Calculated properties

According to HSE06 (partly with r2SCAN force constants) + T-matrix and Boltzmann transport, a Ga_In center in InP (indium monophosphide) (N_defect = 1E+20 cm-3, zero defect charge) (remark: the same calculation in r2SCAN missed its lab check) has a lattice thermal conductivity κL at 200 K of 65.5 W/m-K, a lattice thermal conductivity κL at 400 K of 33.7 W/m-K and a lattice thermal conductivity κL at 600 K of 21.8 W/m-K.
At the PBEsol (partly with r2SCAN force constants) + T-matrix and Boltzmann transport level, a N_As center in cubic boron monoarsenide (charge state -1, 1 unpaired electron, off-center N, free-carrier scattering neglected, defect concentration 1×10²⁰ cm⁻³) (remark: the same calculation in r2SCAN missed its lab check on dopants that give free carriers; leaves out scattering by the defect's spin or reorientation; from a small supercell, whose images affect the defect strongly) shows a lattice thermal conductivity κL at 200 K of 190 W/m-K, a lattice thermal conductivity κL at 400 K of 115 W/m-K and a lattice thermal conductivity κL at 600 K of 90.9 W/m-K.
At the HSE06 (partly with r2SCAN force constants) + T-matrix and Boltzmann transport level, a W_Ga center in GaAs (gallium monoarsenide) (defect charge +1, spin moment 2 μB, concentration 1·10²⁰ cm⁻³, neglecting scattering by free electrons and holes) (remark: the same calculation in r2SCAN missed its lab check on dopants that give free carriers; the defect's scattering is probably a little low; leaves out scattering by the defect's spin or reorientation) shows a lattice thermal conductivity κL at 200 K of 36.6 W/m-K, a lattice thermal conductivity κL at 400 K of 21.1 W/m-K and a lattice thermal conductivity κL at 600 K of 14.9 W/m-K.
According to PBEsol (partly with r2SCAN force constants) + T-matrix and Boltzmann transport, a Nb_Al center in sapphire (aluminum(III) oxide) (defect charge +2, conc. 1E20 cm-3, w/o free-carrier scattering, directional avg.) (remark: the same calculation in r2SCAN missed its lab check on dopants that give free carriers; the defect's scattering is probably a little low; may not be converged in the phonon mesh) has a lattice thermal conductivity κL at 200 K of 41.9 W/m-K, a lattice thermal conductivity κL at 400 K of 19.7 W/m-K and a lattice thermal conductivity κL at 600 K of 13.5 W/m-K.
At the PBEsol (partly with r2SCAN force constants) + T-matrix and Boltzmann transport level, the gallium monovacancy (V_Ga) in monoclinic gallium sesquioxide (tetrahedrally coordinated Ga site, charge state -3, free-carrier scattering neglected, defect concentration 1 × 10²⁰ cm⁻³, directionally averaged) (remark: the same calculation in r2SCAN missed its lab check on dopants that give free carriers; the defect's scattering is probably a little low; the change in the bonds probably reaches beyond the atoms calculated; a lower structure may have been missed; this charge state may not be the stable one) shows a lattice thermal conductivity κL at 200 K of 17.7 W/m-K, a lattice thermal conductivity κL at 400 K of 9.58 W/m-K and a lattice thermal conductivity κL at 600 K of 6.70 W/m-K.
According to PBEsol (partly with r2SCAN force constants) + T-matrix and Boltzmann transport, Si on B's site in zinc-blende BP in F-43m (charge +1, no free-carrier scattering, 1e20 defects/cm³) (remark: the same calculation in r2SCAN missed its lab check on dopants that give free carriers) has a lattice thermal conductivity κL at 200 K of 493 W/m-K, a lattice thermal conductivity κL at 400 K of 206 W/m-K and a lattice thermal conductivity κL at 600 K of 137 W/m-K.
According to PBEsol (partly with r2SCAN force constants) + T-matrix and Boltzmann transport, a C_Al center in AlAs (aluminium arsenide) (uncharged, spin moment 1 μB per defect, 1e20 defects per cm³) (remark: the same calculation in r2SCAN missed its lab check; leaves out scattering by the defect's spin or reorientation; the change in the bonds probably reaches beyond the atoms calculated; from a small supercell, whose images affect the defect strongly) has a lattice thermal conductivity κL at 200 K of 66.8 W/m-K, a lattice thermal conductivity κL at 400 K of 34.7 W/m-K and a lattice thermal conductivity κL at 600 K of 22.8 W/m-K.
According to HSE06 (partly with r2SCAN force constants) + T-matrix and Boltzmann transport, a Sn_In center in InN (indium mononitride) (defect charge +1, conc. 1E20 cm-3, w/o free-carrier scattering, directional avg.) (remark: the same calculation in r2SCAN missed its lab check on dopants that give free carriers; the defect's scattering is probably a little low) has a lattice thermal conductivity κL at 200 K of 173 W/m-K, a lattice thermal conductivity κL at 400 K of 77.9 W/m-K and a lattice thermal conductivity κL at 600 K of 49.0 W/m-K.
According to r2SCAN + T-matrix and Boltzmann transport, vanadium incorporated on the C sublattice in 4H-carborundum (polytype 4H, cubic-like (k) C position, uncharged, 3 unpaired e⁻, V displaced on relaxation to an interstitial-like position next to the vacated site, 1E20 defects/cm3, directional mean) (remark: this method missed its lab check; leaves out scattering by the defect's spin or reorientation) has a lattice thermal conductivity κL at 200 K of 295 W/m-K, a lattice thermal conductivity κL at 400 K of 123 W/m-K and a lattice thermal conductivity κL at 600 K of 84.3 W/m-K.
At the r2SCAN + T-matrix and Boltzmann transport level, a substitutional vanadium atom in Ge (germanium) (defect charge -1, spin moment 2 μB, concentration 1·10²⁰ cm⁻³, neglecting scattering by free electrons and holes) (remark: this method missed its lab check on dopants that give free carriers; leaves out scattering by the defect's spin or reorientation) shows a lattice thermal conductivity κL at 200 K of 54.6 W/m-K, a lattice thermal conductivity κL at 400 K of 30.4 W/m-K and a lattice thermal conductivity κL at 600 K of 21.2 W/m-K.
According to r2SCAN + T-matrix and Boltzmann transport, a Li_C center in diamond (carbon) (charge state 0, 3 unpaired spins, defect concentration 1e20 cm⁻³) (remark: this method missed its lab check; leaves out scattering by the defect's spin or reorientation; rough, as an atom is too loosely held to be harmonic) has a lattice thermal conductivity κL at 200 K of 648 W/m-K, a lattice thermal conductivity κL at 400 K of 500 W/m-K and a lattice thermal conductivity κL at 600 K of 431 W/m-K.
At the PBEsol (partly with r2SCAN force constants) + T-matrix and Boltzmann transport level, the gallium monovacancy (V_Ga) in GaN (gallium mononitride) (defect charge -3, conc. 1E20 cm-3, w/o free-carrier scattering, directional avg.) (remark: the same calculation in r2SCAN missed its lab check on dopants that give free carriers; the defect's scattering is probably a little low; a lower structure may have been missed; this charge state may not be the stable one) shows a lattice thermal conductivity κL at 200 K of 118 W/m-K, a lattice thermal conductivity κL at 400 K of 67.6 W/m-K and a lattice thermal conductivity κL at 600 K of 49.8 W/m-K.
According to HSE06 (partly with r2SCAN force constants) + T-matrix and Boltzmann transport, interstitial Li in zinc-blende InAs in F-43m (charge +1, no free-carrier scattering, 1e20 defects/cm³) (remark: the same calculation in r2SCAN missed its lab check on dopants that give free carriers; the defect's scattering is probably a little low) has a lattice thermal conductivity κL at 200 K of 34.7 W/m-K, a lattice thermal conductivity κL at 400 K of 16.6 W/m-K and a lattice thermal conductivity κL at 600 K of 10.5 W/m-K.
At the PBEsol (partly with r2SCAN force constants) + T-matrix and Boltzmann transport level, C on Ga's site in zinc-blende GaP in F-43m (charge -1, C relaxed off the site, no free-carrier scattering, 1e20 defects/cm³) (remark: the same calculation in r2SCAN missed its lab check on dopants that give free carriers; the defect's scattering is probably a little low; from a small supercell, whose images affect the defect strongly) shows a lattice thermal conductivity κL at 200 K of 50.3 W/m-K, a lattice thermal conductivity κL at 400 K of 28.6 W/m-K and a lattice thermal conductivity κL at 600 K of 20.6 W/m-K.
According to r2SCAN + T-matrix and Boltzmann transport, Zr on Si's site in diamond cubic Si in Fd-3m (neutral, Zr relaxed off the site, 1e20 defects/cm³) (remark: this method missed its lab check) has a lattice thermal conductivity κL at 200 K of 88.1 W/m-K, a lattice thermal conductivity κL at 400 K of 49.7 W/m-K and a lattice thermal conductivity κL at 600 K of 36.2 W/m-K.
At the HSE06 (partly with r2SCAN force constants) + T-matrix and Boltzmann transport level, a Na_i center in zinc-blende GeSi (ordered approximant, net defect charge +1 e, 1×10²⁶ defects/m³, e-ph scattering omitted) (remark: the same calculation in r2SCAN missed its lab check on dopants that give free carriers; the real, disordered material conducts heat much less well) shows a lattice thermal conductivity κL at 200 K of 130 W/m-K, a lattice thermal conductivity κL at 400 K of 68.9 W/m-K and a lattice thermal conductivity κL at 600 K of 48.1 W/m-K.
According to HSE06 (partly with r2SCAN force constants) + T-matrix and Boltzmann transport, Ge on Al's site in wurtzite AlN in P63mc (charge +1, no free-carrier scattering, 1e20 defects/cm³, averaged over directions) (remark: the same calculation in r2SCAN missed its lab check on dopants that give free carriers; the defect's scattering is probably a little low) has a lattice thermal conductivity κL at 200 K of 293 W/m-K, a lattice thermal conductivity κL at 400 K of 142 W/m-K and a lattice thermal conductivity κL at 600 K of 96.3 W/m-K.
At the PBEsol (partly with r2SCAN force constants) + T-matrix and Boltzmann transport level, a Fe_In center in bixbyite diindium trioxide (1×10²⁰ uncharged defects per cm³ on S6 indium positions, spin state with 2S = 5) (remark: the same calculation in r2SCAN missed its lab check; leaves out scattering by the defect's spin or reorientation) shows a lattice thermal conductivity κL at 200 K of 21.0 W/m-K, a lattice thermal conductivity κL at 400 K of 9.01 W/m-K and a lattice thermal conductivity κL at 600 K of 5.99 W/m-K.
At the PBEsol (partly with r2SCAN force constants) + T-matrix and Boltzmann transport level, a F_O center in m-hafnium(IV) oxide (orientation average for 1×10²⁰ defects per cm³ of charge -1 on 3-coordinated O sites, excluding phonon scattering by free carriers) (remark: the same calculation in r2SCAN missed its lab check on dopants that give free carriers; the defect's scattering is probably a little low; the change in the bonds probably reaches beyond the atoms calculated; the host's anharmonic force constants fit less well than usual; sensitive to a small gap between the defect's levels) shows a lattice thermal conductivity κL at 200 K of 16.8 W/m-K, a lattice thermal conductivity κL at 400 K of 8.46 W/m-K and a lattice thermal conductivity κL at 600 K of 5.86 W/m-K.
At the HSE06 (partly with r2SCAN force constants) + T-matrix and Boltzmann transport level, a Ti_Zn center in ZnO (zinc monoxide) (defect charge +2, conc. 1E20 cm-3, w/o free-carrier scattering, directional avg.) (remark: the same calculation in r2SCAN missed its lab check on dopants that give free carriers; the defect's scattering is probably a little low) shows a lattice thermal conductivity κL at 200 K of 64.5 W/m-K, a lattice thermal conductivity κL at 400 K of 30.1 W/m-K and a lattice thermal conductivity κL at 600 K of 19.1 W/m-K.
At the PBEsol (partly with r2SCAN force constants) + T-matrix and Boltzmann transport level, a C_Sb center in AlSb (aluminium antimonide) (defect charge -1, concentration 1e20 cm⁻³, carrier-phonon scattering not included) (remark: the same calculation in r2SCAN missed its lab check on dopants that give free carriers; the defect's scattering is probably a little low) shows a lattice thermal conductivity κL at 200 K of 29.0 W/m-K, a lattice thermal conductivity κL at 400 K of 16.3 W/m-K and a lattice thermal conductivity κL at 600 K of 11.4 W/m-K.
At the PBEsol (partly with r2SCAN force constants) + T-matrix and Boltzmann transport level, a Mn_Mg center in MgO (magnesium monoxide) (charge state 0, 5 unpaired spins, defect concentration 1e20 cm⁻³) (remark: the same calculation in r2SCAN missed its lab check; leaves out scattering by the defect's spin or reorientation) shows a lattice thermal conductivity κL at 200 K of 69.1 W/m-K, a lattice thermal conductivity κL at 400 K of 34.4 W/m-K and a lattice thermal conductivity κL at 600 K of 22.0 W/m-K.
According to r2SCAN + T-matrix and Boltzmann transport, V on Si's site in β-Si3N4 in P63/m (charge -1, 2 unpaired electrons, no free-carrier scattering, 1e20 defects/cm³, averaged over directions) (remark: this method missed its lab check on dopants that give free carriers; the defect's scattering is probably a little low; leaves out scattering by the defect's spin or reorientation; this method makes the pure crystal's conductivity far too high) has a lattice thermal conductivity κL at 200 K of 121 W/m-K, a lattice thermal conductivity κL at 400 K of 66.4 W/m-K and a lattice thermal conductivity κL at 600 K of 47.8 W/m-K.
According to r2SCAN + T-matrix and Boltzmann transport, As on In's site in ZnInGaO4 in R3m (ordered model, neutral, 1e20 defects/cm³, averaged over directions) (remark: this method missed its lab check; the real, disordered material conducts heat much less well) has a lattice thermal conductivity κL at 200 K of 33.7 W/m-K, a lattice thermal conductivity κL at 400 K of 15.0 W/m-K and a lattice thermal conductivity κL at 600 K of 9.86 W/m-K.